With r²SCAN, we obtain for orthorhombic Th2BeBaN4 [Cmcm] a distance to the next valence band of 0.00 eV.